Calculated properties

potassium orthotungstate (C2/m, no. 12), (001) in-plane biaxial strain of +1.6%, no out-of-plane cell relaxation by PBE0@PBE → computed E_g (direct) 7.104 eV
dilithium oxide (Pn-3m, no. 224), at 2 gigapascals by LDA → computed E_g (direct) 3.501 eV